{"formula": "ScHfN2", "sg": "P63/mmc, hexagonal", "xc": "r2SCAN", "remark": "the magnetic order is undecided", "maximum on-site magnetic moment [Bohr magnetons]": 0.06, "magnetization [T]": 0.05, "unsigned degree of spin polarisation at E_F [%]": 21}
{"formula": "La3As2Se", "sg": "Immm, orthorhombic", "xc": "anisotropic Eliashberg theory in r2SCAN", "anisotropic Eliashberg Tc with the r2SCAN functional (incl. SOC correction, if any) [K]": 0.0}
{"formula": "t-HfO2", "xc": "HSE06", "calculated minimum direct band gap [eV]": 6.45, "experiment": "HfO2 (phase not stated): smallest direct gap = 5.9 eV"}
{"formula": "glaserite-type Na3Fe(PO4)2", "xc": "r2SCAN+U", "bulk modulus B_0 [GPa]": 85}
{"formula": "Y2B4C", "sg": "Immm, orthorhombic", "xc": "r2SCAN, with independent particles", "thin-film extinction coefficient (k) at λ = 365 nm": 1.69, "thin-film refractive index (n) at λ = 365 nm": 2.36}
{"formula": "YMgSn", "sg": "I4/mmm", "case": "(112) surface", "xc": "r2SCAN", "E_surf [J m⁻²]": 0.92}
{"formula": "Ti5Sn2", "sg": "C2/m, monoclinic", "xc": "r2SCAN", "maximum on-site magnetic moment [Bohr magnetons]": 0.88, "magnetization [T]": 0.00, "unsigned degree of spin polarisation at E_F [%]": 0.00, "energy of the lowest non-ferromagnetic order relative to the ferromagnetic state [meV per magnetic atom]": -7}
{"formula": "TiRh3", "sg": "Pm-3m, cubic", "case": "(1 1 0) surface", "xc": "r2SCAN", "E_surf [J m⁻²]": 2.53}
{"formula": "huntite-type NdFe3(BO3)4", "xc": "r2SCAN+U", "remark": "without scattering by spins", "lattice thermal conductivity along the a axis at 300 K from the Boltzmann transport equation with r2SCAN+U [W/mK]": 3.53, "b-axis κ_L at 300 K from the phonon BTE with r2SCAN+U [W/mK]": 3.53, "lattice thermal conductivity along the c axis at 300 K (BTE, r2SCAN+U) [W/mK]": 4.11, "maximum directional κ_L at 300 K from the r2SCAN+U phonon Boltzmann transport equation [W/mK]": 4.11, "average lattice thermal conductivity of the isotopically pure crystal at 300 K (BTE, r2SCAN+U) [W/mK]": 3.77}
{"formula": "BiInS2", "sg": "P21/m, monoclinic", "case": "(1 0 1) surface", "xc": "r2SCAN+rVV10", "workfunction [eV]": 4.85}
{"formula": "BaCu2O2", "sg": "I41/amd", "xc": "r2SCAN", "G [GPa]": 23, "elastic modulus (E) [GPa]": 62}
{"formula": "stannite CuZn2InS4", "sg": "I-42m, tetragonal", "xc": "r2SCAN", "maximum thickness-mode coupling k_t² for longitudinal bulk acoustic waves [%]": 0.4, "maximum longitudinal piezoelectric coefficient d_33 [pC/N]": 2.3, "largest e_33 over all crystal orientations [C/m²]": 0.20, "highest e31,f of a substrate-clamped film [C/m²]": 0.23, "piezoelectric voltage coefficient g_33 along the direction of its maximum [mV m/N]": 27.1, "maximum piezoelectric energy-harvesting FOM (e31,f)²/(ε_0ε_r) [GPa]": 0.6}
{"formula": "Ca3Rh7B2", "sg": "R-3m", "case": "(01-15) surface", "xc": "r2SCAN", "workfunction [eV]": 3.45}
{"formula": "Nb2NiAs", "sg": "P21/m, monoclinic", "xc": "r2SCAN", "ρ_el-ph (T = 300 K, lowest-resistivity direction) [micro-ohm cm]": 39.59}
{"formula": "Ca2PtO4", "sg": "Cmmm", "xc": "HSE06", "calculated minimum direct band gap [eV]": 3.48, "calculated E_g (with SOC) [eV]": 3.20, "density [g cm⁻³]": 5.60, "formation energy ΔE_cp relative to the most competing phases [meV per atom]": -17}
{"formula": "BaTiSi3O9", "sg": "P-6c2, hexagonal", "case": "(10-12) surface", "xc": "r2SCAN", "remark": "may be polar", "E_surf [J m⁻²]": 1.27}
{"formula": "glaserite-type K3ScV2O8", "xc": "HSE06", "calculated minimum direct band gap [eV]": 4.80}
{"formula": "CuInGeS4", "sg": "I-4", "xc": "r2SCAN, of the electrons alone, at long wavelengths", "optical birefringence": 0.022, "refraction index": 2.594}
{"formula": "Al2Te3", "sg": "Cc, monoclinic", "xc": "r2SCAN+rVV10", "volume [Å3/atom]": 32.0}
{"formula": "chalcopyrite MgSiAs2", "xc": "a photodiode's simulation (drift-diffusion, with HSE06's gap and carriers and r2SCAN's spectrum)", "remark": "for evenly absorbed light, since the calculation absorbs none", "photodetector bandwidth [GHz]": 67.40, "saturation photocurrent per unit area [A/cm²]": 29238.3}
{"formula": "In4SbTe3", "sg": "I4/mmm", "xc": "the Boltzmann equation for a metal (r2SCAN, scaled by Ziman's formula, with PBEsol's spin-orbit correction)", "phonon-limited resistivity at 77 K from the Ziman formula (r2SCAN, including any spin-orbit correction) [micro-ohm cm]": 4.16}
{"formula": "Ti4Co7Si6", "sg": "Im-3m, cubic", "xc": "linear response in r2SCAN", "λ": 0.32}
{"formula": "Mn2B3", "sg": "Cmcm, orthorhombic", "xc": "r2SCAN+DMFT at 600 K with a fixed double counting, paramagnetic, from the conductivity under 0.5 eV", "DMFT plasma energy from the partial conductivity sum rule with a cutoff of 0.5 eV [eV]": 4.03}
{"formula": "CdAs2", "sg": "I4122, tetragonal", "case": "carriers: holes", "xc": "full matrix elements in PBEsol, on HSE06's bands", "mobility of holes computed using the full matrix elements [cm²/Vs]": 93}